DFT results

- ScGeSe in P4/nmm, (100) surface, 11.0 Å film: DFT-r2SCAN (remark: doubtful) D(E) averaged from about 0.2 eV below to about 0.2 eV above EF 0.292 states/eV per atom
- strontium peroxide (100) surface in Immm, #71, 18.9 Å film: DFT-HSE06 conduction band minimum below the vacuum level 0.81 eV
- ZrPt6Cu in P4/mmm, #123: DFT-r2SCAN lattice parameter a 3.968 Å, c-axis lattice parameter 7.815 Å, mass per unit volume 17.89 g/cm³, nearest-neighbor distance averaged over all atoms 2.760 Å, average distance d_avg from Cu to the 12 nearest atoms 2.765 Å
- SrPbCdO2Cl2 in Cm, #8, Br_Cl defect (next to 2 Cd and 2 Sr), 1 in 8: DFT-HSE06 computed max. energy gap near EF 4.042 eV, computed E_gap (HOMO-LUMO) 4.042 eV
- Cu2P in Fm-3m, #225: DFT-PBEsol frequency of the lowest Γ-point optical mode (negative values denote imaginary frequencies) 159.0 cm-1
- ZrSe2Cl2 in C2/m, #12, nanosheet, 2 layers: HSE06+D3 VBM depth below vacuum 6.39 eV
- K2IBr3 in C2/m, #12: DFT-HSE06 (remark: doubtful: it includes the strain energy of another functional's geometry) energy of mixing ΔE_mix (reference states: KBr2 and KI2, both in space group C2/m) -79.14 meV/atom
- Au10Zn2Bi in P-1, #2, Al_Zn defect (site 1 of 2), 1 in 4: DFT-r2SCAN (remark: doubtful: it includes the strain energy of another functional's geometry) ΔE_sub -0.59 eV
- Sc2As in P-62m, #189, neutral C_i defect, 27-atom cell, Sc-rich: PET-OMat-S (machine-learned potential) formation energy E_f 0.59 eV
- Li2V2Os2SnPb in P-4m2, #115: DFT-HSE06 energy of mixing ΔE_mix (reference states: LiVOsSn and LiVOsPb, both in space group F-43m) 0.390 meV/atom
- Pd4Au3In2 in C2/m, #12: DFT-PBEsol E_form -0.37 eV atom⁻¹
- Y2ZrPd9 in P4/mmm, neutral H interstitial, 24-atom cell, from the pure elements: r2SCAN+SOC (remark: doubtful: it includes the strain energy of another functional's geometry) formation energy E_f -0.17 eV
- Ca5Ge3O11 in P-1, S substituting for O (site 4 of 11), 1 in 22: PBE0 computed max. energy gap near EF 5.768 eV, computed E_gap (HOMO-LUMO) 5.768 eV
- Mn3Co3Ni4 in P4mm, Au substituting for Ni (site 4 of 4), 25% Au: DFT-PBEsol lattice parameter a 2.670 Å, c-axis lattice parameter 16.76 Å, mean dopant–neighbour distance over the 12 closest atoms 2.733 Å, change in average atomic volume 14.60 %
- ZrNbMoIr in F-43m: DFT-r2SCAN D(E) averaged from about 0.4 eV below to about 0.4 eV above EF 0.416 states/eV per atom
- Al4PAs2Sb (100) surface in I-42m, #121, 14.4 Å film: DFT (LDA) conduction band minimum below the vacuum level 4.89 eV
- GaB2P2Sb in P3m1, #156: DFT-PBEsol (remark: doubtful: the gap is so narrow that the bands may be inverted) harmonic average of the effective mass of holes over crystal directions 0.234 m₀
- BaLa4 (101) surface in I4/mmm, #139, 3.7 Å film: DFT-r2SCAN nearest-neighbor distance averaged over all atoms 3.464 Å, slab thickness between the outermost nuclei 2.800 Å, shortest interatomic distance 3.376 Å
- Pb7Se6Te in C2/m, #12: PET-OMAD-S (machine-learned potential) polycrystalline shear modulus in the Voigt-Reuss-Hill approximation 21.18 GPa, Young's modulus E in the Hill approximation 55.14 GPa, Poisson's ratio νH in the Hill approximation 0.302, isotropic aggregate VP 2.991 km s⁻¹, speed of sound (shear waves, polycrystal) 1.593 km s⁻¹, Debye temperature from elastic constants 172.2 K
- Cd5ZnSe6 in P3m1, #156, neutral Se_i defect, 36-atom cell, from the pure elements: PET-MAD-S 1.6 (machine-learned potential) formation energy E_f 0.92 eV
- Rb2In2As2O in C2/m, #12: DFT-r2SCAN E_form -0.93 eV atom⁻¹
- NbVS5 in P21/m, sheet, 1 layer: r2SCAN+D3(BJ) work function 4.94 eV
- Sr2CdO3 in Immm, #71: DFT-PBEsol (remark: without LO-TO splitting) highest-frequency Γ mode without LO–TO splitting 397 cm-1
- Mg4Zn3O7 in R-3m, #166, Au_Zn defect (site 2 of 2), 11.1% Au: HSEsol (remark: doubtful) computed max. energy gap near EF 1.776 eV
- diindium pentatelluride(II), nanosheet, 2 layers: vdW-DF-cx conduction band minimum below the vacuum level 4.26 eV
- NaTl3Cu4Te2O12 in C2/m, #12, Sb_Cu defect, 1 in 8: DFT-HSE06 (remark: not the ground state; doubtful: it includes the strain energy of another functional's geometry) ΔE_sub 1.32 eV
- Y2ZnAl in Fm-3m, #225, neutral Zn_Al defect, 32-atom cell: DFT-HSE06 D(E) averaged from about 0.4 eV below to about 0.4 eV above EF 0.498 states/eV per atom
- Cu3AsS2Se2 in Fmm2, #42, Ge_As defect, 1 in 4: r2SCAN+D3(BJ) ΔE_sub -1.15 eV
- Ba5Co5O14 in P-3m1, #164: DFT-r2SCAN E_form -2.07 eV atom⁻¹
- SrSiAs2, (110) film, about 10 Å thick (on the ordered crystal's own axes), with P for the outermost As: WC conduction band minimum below the vacuum level 2.75 eV
- Ba2TbSbO6 in Fm-3m, In substituting for Tb, 1 in 4: DFT-PBEsol lattice parameter a 8.390 Å, mean dopant–neighbour distance over the 6 closest atoms 2.170 Å, change in average atomic volume -1.277 %
- In2Ga5P6As in P1, #1, Sn_In defect (next to 2 As and 2 P), 1 in 4: DFT-r2SCAN (remark: doubtful) ΔE_sub 1.50 eV